DFT results

rhombohedral YAgS₂(101̄4) (R3m, no. 160) was studied in r2SCAN+rVV10, where its surface energy equals 0.55 J/m².